Calculated properties

Compound; Case; Functional; Remark; Shortest W_ads–Ta_surf bond distance [angstrom]
WF6 adsorbed on bare cubic TaN(100), distorted; coverage 0.65 per nm², intact; rev-vdW-DF2; "the thin slab distorts; the surface is metastable, as it has a lower form; a bond of the surface opens"; 2.58